We ran r2SCAN on an As_{Te} center in rhombohedral ordered CdS₀.₆Se₀.₂Te₀.₂ (R3m) (1 in 4) (remark: doubtful: it includes the strain energy of another functional's geometry) and found that its energy of substitution is 1.1 eV.
We ran PET-OMAD-S (machine-learned potential) on a P_{Si} center (site 4 of 6) in monoclinic ordered Ge₀.₄Si₀.₆ (Cm) (1 in 18) and found that its energy of substitution is 0.2 eV.
We ran PBE+D3 on S substituting for Se in BiSbSeTe2 (R3m) (1 in 7) and found that its energy of substitution is 0.0 eV.
We ran r2SCAN+D3(BJ) on a Sn_{Al} center (site 2 of 4) in trigonal ordered AlSe₀.₇₅S₀.₂₅ (P3m1) (1 in 16) and found that its energy of substitution is 1.9 eV.
When an O_{N} center (site 1 of 2) in monoclinic YSc₂N₃ (C2/m) (1 in 15) is calculated with MACE-MPA-0 (machine-learned potential), the energy of substitution is -3.5 eV.
When a Ge_{B} center in calcite-type aluminum orthoborate (R3̄c) (1 in 8) is calculated with MACE-MPA-0 (machine-learned potential), the energy of substitution is 4.0 eV.
When Si substituting for Sb in Al3As2Sb (Imm2) (1 in 5) is calculated with PBE+D3(BJ) (remark: doubtful: it includes the strain energy of another functional's geometry), the energy of substitution is 1.1 eV.
When Au substituting for Ni in Co3Ni2Si10 (P-1) (1 in 4) is calculated with PBEsol (remark: doubtful: it includes the strain energy of another functional's geometry), the energy of substitution is 2.2 eV.